Simulation summary

amorphous form of InGaZnO4, H atom (neighbours Zn at 1.71 Å (which has 3 O), In at 1.82 Å (4 O); nearest O at 2.59 and 2.68 Å) at an O vacancy holding two H (charge 0; as two H on metals; the missing O was bonded to 2 In, 1 Ga and 1 Zn; nearest metals In at 2.1 Å, Zn at 2.2 Å, Ga at 2.3 Å, In at 2.6 Å and Zn at 3.0 Å)
functional: HSE06 on r2SCAN geometries
remark: such values missed their lab check, which had only other elements; a learned potential made the glass
quadrupole coupling C_Q of ²H: 0.074 MHz
field-gradient asymmetry η: 0.25